* amorphous Ga-Zn oxide (Ga:Zn = 2:1), Ga atom (bonded to 4 O; 2.53 Å from the defect) at interstitial H (charge -1; as H on metal; nearest metals Ga at 1.6 Å, Ga at 2.0 Å, Ga at 2.5 Å, Ga at 3.1 Å and Zn at 3.4 Å): DFT (r2SCAN) (remark: not checked against measurements; a learned potential made the glass; usually not the lowest form at this charge; without the cell's charged background, about 0.2 eV higher per unit of positive charge; with the core hole its sign may differ) ΔEB(Ga 1s, initial state) with respect to the pristine-film Ga average 0.61 eV, initial-state gallium 1s core-electron binding energy minus that of the same atom without the defect 0.00 eV
* amorphous Ga2O3, Ga atom (bonded to 5 O; 3.86 Å from the defect) at an O vacancy holding two H (charge 0; as two H on metals; the missing O was bonded to 3 Ga; nearest metals Ga at 1.8 Å, Ga at 1.9 Å, Ga at 2.0 Å, Ga at 2.8 Å and Ga at 3.2 Å): DFT (r2SCAN) (remark: not checked against measurements; a learned potential made the glass; with the core hole its sign may differ) ΔEB(Ga 1s, initial state) with respect to the pristine-film Ga average 0.13 eV, initial-state gallium 1s core-electron binding energy minus that of the same atom without the defect 0.06 eV
* amorphous ternary oxide containing indium and gallium in a mole ratio of 1 to 5, Ga atom (bonded to 4 O; 3.36 Å from the defect) at an O vacancy (charge +2; the missing O was bonded to 3 Ga; nearest metals Ga at 2.0 Å, Ga at 2.0 Å, Ga at 2.3 Å, Ga at 2.8 Å and Ga at 3.0 Å): DFT (r2SCAN) (remark: not checked against measurements; a learned potential made the glass; without the cell's charged background, about 0.2 eV higher per unit of positive charge; with the core hole its sign may differ) ΔEB(Ga 1s, initial state) with respect to the pristine-film Ga average 0.48 eV, initial-state gallium 1s core-electron binding energy minus that of the same atom without the defect 0.30 eV
* a-InGaZnO (In:Ga:Zn = 2:3:1), Ga atom (neighbours O at 1.85, 1.93, 1.96, 1.98 and 2.12 Å; nearest metal Ga at 3.09 Å), quenched sample no. 8, free of defects: DFT (r2SCAN) (remark: not checked against measurements; a learned potential made the glass) ΔEB(Ga 1s, initial state) with respect to the pristine-film Ga average 0.26 eV
* amorphous Ga-Zn oxide (Ga:Zn = 5:1), Ga atom (bonded to 4 O; 3.04 Å from the defect) at an O vacancy with one H 2.2 Å away (charge -1; as H on metal; the missing O was bonded to 2 Ga and 1 Zn; the metals nearest to the vacant site are Ga at 1.6 Å, Ga at 1.7 Å, Zn at 2.4 Å, Ga at 3.0 Å and Ga at 3.1 Å): DFT (r2SCAN) (remark: not checked against measurements; a learned potential made the glass; metals trap two of the electrons; without the cell's charged background, about 0.2 eV higher per unit of positive charge; with the core hole its sign may differ) ΔEB(Ga 1s, initial state) with respect to the pristine-film Ga average -0.08 eV, initial-state gallium 1s core-electron binding energy minus that of the same atom without the defect -0.15 eV
* amorphous In-Ga oxide (In:Ga = 1:1), Ga atom (bonded to 4 O; 3.10 Å from the defect) at an O vacancy with one H 3.7 Å away (charge -1; as H on metal; the missing O was bonded to 1 In and 2 Ga; the metals nearest to the vacant site are In at 1.5 Å, In at 2.0 Å, In at 2.4 Å, In at 3.3 Å and Ga at 3.3 Å): DFT (r2SCAN) (remark: not checked against measurements; a learned potential made the glass; it may ionize in a larger cell; metals trap two of the electrons, and in HSE06 such forms are almost never as stable as charge +1; without the cell's charged background, about 0.2 eV higher per unit of positive charge; with the core hole its sign may differ) ΔEB(Ga 1s, initial state) with respect to the pristine-film Ga average -0.10 eV, initial-state gallium 1s core-electron binding energy minus that of the same atom without the defect 0.01 eV
* amorphous Ga-Zn oxide (Ga:Zn = 1:1), Ga atom (bonded to 4 O; 3.48 Å from the defect) at an O vacancy holding two H (charge 0; as two H on metals; the missing O was bonded to 2 Ga and 1 Zn; nearest metals Ga at 1.7 Å, Ga at 2.0 Å, Zn at 2.4 Å, Zn at 3.0 Å and Zn at 3.3 Å): DFT (r2SCAN) (remark: not checked against measurements; a learned potential made the glass; with the core hole its sign may differ) ΔEB(Ga 1s, initial state) with respect to the pristine-film Ga average -0.17 eV, initial-state gallium 1s core-electron binding energy minus that of the same atom without the defect -0.29 eV